Computed values

CaRhNi (Imma)
functional: PET-OMat-S (machine-learned potential)
bulk modulus B: 106 GPa

monoclinic Tl2Li2STe3 (C2, no. 5)
functional: r2SCAN
volume per atom: 31 Å³/atom

orthorhombic germanium monoxide (Pca2_1, no. 29)
functional: rVV10
calculated bandgap energy: 2.0 eV

tetragonal Ni5CoPtRu (P4/mmm, no. 123)
functional: r2SCAN+rVV10
electronic density of states near the Fermi level (within about 0.2 eV): 1.040 states/eV per atom
spin polarization around the Fermi energy: -56.86 %
largest atomic spin magnetic moment: 2.106 μB

stannite Cu2ZnSiTe4 (I-42m)
functional: B3LYP
calculated bandgap energy: 1.3 eV
measured: band gap = 1.47 eV (tetragonal)

trigonal Sn3C2Si3 (P3m1, no. 156)
functional: SCAN+rVV10
volume per atom: 18 Å³/atom

rhombohedral Mn3V2Si (R-3m, no. 166)
functional: r2SCAN
remark: doubtful
lowest zone-center optical phonon frequency (negative if imaginary): 83.66 cm⁻¹

monoclinic B5N2Sb2As (Cm, no. 8)
functional: HSE06
volume per atom: 12 Å³/atom